Computed values

[PET-OMAD-S+D3(BJ) (machine-learned potential)] ZrPtS4 (space group C2/m) (remark: without LO-TO splitting): top optical phonon = 354 cm⁻¹
[DFT-PBEsol] ScMn2AlAs (space group I4mm), spins ferromagnetic: volume = 15.3 Å³ per atom
[DFT-PBE] GeLuNbO8Si (space group I-4m2, tetragonal), at p = 2 GPa (remark: without LO-TO splitting): top optical phonon = 1013 cm⁻¹
[rigid-ion Morse (force field)] anatase-type O2Sn (space group I4_1/amd, tetragonal), under biaxial strain of -1.2% in the (001) plane: energy relative to the unstrained cell = 4.437 meV/atom, mean in-plane stress, positive in tension = -4.525 GPa
[DFT-r2SCAN] anti-NiAs-type NNb, under biaxial strain of +1% in the (0001) plane (remark: without LO-TO splitting): top optical phonon = 654 cm⁻¹
[DFT-r2SCAN] NbS3SeW, freestanding sheet, uniaxial strain εyy = -0.75%, y in-plane and ⊥ shortest lattice vector (remark: doubtful): work function = 5.98 eV
[PBE+D3(BJ)] SZn (space group F-43m, cubic), in the unit cell of ZnSe: calculated smallest direct gap = 1.526 eV [experiment: unstrained SZn (cubic, F-43m): band gap 3.8 eV (single crystal)]
[DFT-PBEsol] Se4SnZr, freestanding sheet, uniaxial strain εyy = +2%, y in-plane and ⊥ shortest lattice vector: work function = 5.82 eV
[revTPSS] L12 Ni3Pt (space group Pm-3m): net moment = 0.64 μB per atom [experiment: saturation moment per atom 0.38 μB (Cu3Au type (L1_2), ordered, annealed, ordered; extrapolated to 0 K)]
[DFT (LDA)] wurtzite GaP (space group P6_3mc, hexagonal), under biaxial strain of -1.5% in the (0001) plane: mean electron mass = 0.30 electron masses [experiment: unstrained GaP (zincblende, F-43m): electron mass 0.35 m_e (X minimum)]
[SevenNet-l3i5 (machine-learned potential)] C3GeO8 (space group C2, monoclinic): bulk modulus = 83 GPa
[DFT-PBEsol] Ba2O6SbTa (space group R-3, rhombohedral): volume = 15.1 Å³ per atom